DFT results

[PBEsol on rescaled r2SCAN geometries] MoP (P-6m2), free-standing 0.83 nm diameter [2-1-10] nanowire, 12 atoms per repeat, as Mo6P6 (remark: functionals differ widely on its moments): largest atomic magnetic moment = 0.23 μB, lowest atomic magnetic moment (negative if opposed to the largest) = -0.02 μB, net sum of the atomic magnetic moments (per 12-atom cell) = 0.23 μB
[HSE06 (relaxed in HSE06)] self-trapped holes (a peroxide at charge +2) in amorphous InGaZnO4 (cooled at 3 K/ps), on atoms within a few Å of an O site at the top of the valence band, originally bonded to Ga at 1.86 Å, Zn at 1.88 Å, In at 2.10 Å, Zn at 2.15 Å, Fermi level at the conduction band minimum, against the perfect film (remark: a learned potential made the glass; not checked against measurements, and a related check on crystals missed; one site in one model): formation energy (charge +2) = 3.11 eV, formation energy (charge +1) = 2.07 eV
[DFT (PBEsol)] wurtzite AlN with Zn on 16.7% of the cation sites and Si on 16.7% of the cation sites, (0001) film at -2% biaxial strain, one quasi-random Al32Zn8Si8N48 cell (remark: not checked against measurements): lattice constant a = 3.043 Å, lattice constant c = 5.064 Å
[r2SCAN meta-GGA] gallium monoarsenide (#216), under uniaxial compression along [111], all other stress components relaxed: transverse strain (perpendicular to the load and to [1-10], at 0.8% compressive strain) = 0.1 %, transverse strain (perpendicular to the load and to [1-10], at 2% compressive strain) = 0.4 %, transverse strain (perpendicular to the load and to [1-10], at 4% compressive strain) = 0.8 %, transverse strain (perpendicular to the load and to [1-10], at 6% compressive strain) = 1.3 %, transverse strain (perpendicular to the load and to [1-10], at 8% compressive strain) = 1.7 %, transverse strain (perpendicular to the load and to [1-10], at 10% compressive strain) = 2.3 %
[PBEsol ΔSCF on r2SCAN+rVV10 geometries] bare (111)-oriented rhodium surface, surface Rh atom (bonded to 9 Rh, and to Cl of the adsorbate; level with the adsorbate-free surface's top heavy atom; one of 3 alike) beside intact adsorbed SiCl4, coverage = 1.01/nm2 (remark: its lab check passed, but had no case like this; at best metastable, as a reacted form is lower): core-level Rh 3d5/2 binding energy (from the Fermi level, calibrated to one measured line) = 306.79 eV, core-level Rh 3d5/2 binding-energy shift (relative to the substrate's own line) = -0.43 eV
[r2SCAN meta-GGA] H interstitial in an amorphous In-Ga mixed oxide (In:Ga = 3:1 by moles of metal), 180-atom supercell, sample 2, EF at the CBM, referenced to ½H₂ (remark: a learned potential made the glass; not checked against measurements; the trap may ionise in a larger cell): formation energy at the most stable site (charge -1, as a hydroxyl beside two trapped electrons) = 0.59 eV
[r2SCAN on HSE06 geometries] alpha-quartz silicon(IV) oxide (#154), (P_{Si}–V_{Si}) defect complex, charge 0, spin 1/2, about C1 symmetry, nucleus: O with 2 Si at 1.67 Å, part of the defect, 2.86 Å from the atom with the most spin (remark: in a test radical the isotropic part was over 25% off the all-electron value): isotropic ¹⁷O hyperfine coupling a = 0.93 MHz, axial ¹⁷O hyperfine coupling b (A∥ = a + 2b) = -0.31 MHz
[scalar-relativistic r2SCAN] an isolated pair of neutral B and Si atoms, lowest electronic state found, spin-unrestricted: expectation value of S² (1.3 Å apart) = 1.05, expectation value of S² (1.4 Å apart) = 1.09, expectation value of S² (1.5 Å apart) = 3.76, expectation value of S² (1.6 Å apart) = 3.76
[DD-PBE0] H interstitial in an amorphous In-Zn mixed oxide (In:Zn = 1:3 by moles of metal), sample average, EF set to the CBM, μ = ½E(H₂) (remark: a learned potential made the glass; not checked against measurements): formation energy at the most stable site (charge +1) = -1.05 eV, formation energy at the most stable site (charge -1, counting only the hydride at -1) = 0.72 eV
[rev-vdW-DF2] Al(CH₃)₂ClI* → Al(CH₃)₂I* + Cl* on the Al-terminated Al₃Ti(110) surface (remark: this method missed its lab check; a lower path, on which other bonds change too, may exist): activation barrier from the adsorbed reactant = 0.73 eV
[scalar-relativistic r2SCAN] pair of neutral Ne and Tc atoms in vacuum, ΔE = E_pair − ΣE_atom, lowest electronic state identified (remark: not checked against measurements): interaction energy (0.2 Å apart) = 8127.2 eV, interaction energy (0.25 Å apart) = 5041.1 eV, interaction energy (0.3 Å apart) = 3281.6 eV, interaction energy (0.35 Å apart) = 2241.0 eV, interaction energy (0.4 Å apart) = 1596.5 eV, interaction energy (0.45 Å apart) = 1171.5 eV
[DFT (PBEsol)] isolated Cu adatom on Cu(100) with 0.25 ML of Sn substituted into the surface layer (remark: not checked against measurements; the adatom is partly embedded, or the surface buckles under it; probably depends on the cell's size; the added element's arrangement is assumed): barrier for exchange with a surface atom = 0.441 eV
[r2SCAN meta-GGA] Co segregant at the O-terminated Mo(110)/SiO₂(0001) coincidence interface (SiO₂ as α-quartz), area per solute 1.19 nm², supercell with 17:6 surface cells, rotation angle 4.7°, in-plane strains in SiO₂ of -0.9% and -4.3% (remark: this method missed its lab check; an idealized interface, with no sites tried inside the SiO2; the partner has distorted; the conductor would break within itself first; the fracture surfaces are metastable; the bare oxygen-rich face may have a lower form): Rice-Wang change in the work of separation per solute atom (negative if embrittling) (solute on the Mo fracture surface) = -1.10 eV, change in the work of separation per area (solute on the Mo fracture surface) = -0.15 J/m²
[rev-vdW-DF2] Rh2Si (Pnma), (102) surface, outer planes as cut: Rh/Rh/Rh/Rh at depths of 0.0/0.2/0.3/0.5 Å, axes: 5.5 × 3.9 × 7.4 Å (remark: not checked against measurements): surface energy (at mid-range chemical potentials) = 2.76 J/m², surface energy (Si-poor limit) = 2.61 J/m², surface energy (Si-rich limit) = 2.91 J/m²
[transition-state theory on rev-vdW-DF2//r2SCAN+rVV10] Mo (110), bare, reaction BuNH2 → C4H10N* + H* (by C-H scission; BuNH2 = butylamine), 1.12 nm² surface unit cell, gas-phase pressure of 10 Pa (remark: this method missed its lab check on sticking probabilities): Arrhenius activation energy of the reaction from the adsorbed state (250 °C) = 0.46 eV, log10 of the rate constant of the reaction from the adsorbed state in s⁻¹ (250 °C) = 8.0, log10 of the reverse rate constant in s⁻¹ (250 °C) = 4.2, log10 of the reaction probability per collision (250 °C) = 0.0
[transition-state theory on optB88-vdW//r2SCAN+rVV10] a-Al₂O₃ slab with 7.2 surface OH per nm², reaction MoCl5 → MoCl4* + Cl* at a full inhibitor layer of hexanethiol (bound by HexSH + OH* → C6H13S* + H2O; 4.5 per nm²), less one molecule per cell,, 1.11 nm² surface unit cell, gas-phase pressure of 10 Pa (remark: not checked against measurements; one patch of a glass that a learned potential made; the slab has a lower form; the top may be a constrained point on the way into the layer; with estimated vibrations): log10 of the rate constant of the reaction from the adsorbed state in s⁻¹ (400 °C) = 3.5